1. MoSn₂ (P6₂22, no. 180), (0001) facet, 7.4-Å-thick slab: optB88-vdW vacuum work function 4.41 eV